{"formula": "amorphous InGaZnO4 (a-InGaZnO4)", "case": "O atom (neighbours Ga at 1.89 Å (which has 4 O), Zn at 2.00 Å (4 O), Zn at 2.12 Å (4 O), Zn at 2.13 Å (4 O); 2.41 Å from the defect) at an O vacancy (charge 0; the missing O was bonded to 1 In and 3 Zn; nearest metals In at 1.5 Å, Zn at 2.0 Å, Zn at 2.1 Å, Zn at 2.2 Å and Ga at 3.9 Å)", "xc": "r2SCAN with a full core hole", "remark": "such values missed their lab check; a learned potential made the glass", "O K-edge XANES onset shift (same atom, with defect minus without) [eV]": -0.09, "shift of the intensity-weighted mean energy of the O K-edge absorption vs. the same atom with the defect absent [eV]": -0.15}